Calculated properties

Compound; Case; Functional; Computed band gap [eV]
TiSSe; two-dimensional crystal, bilayer, 0° twist, S atop Se; LDA; 0.00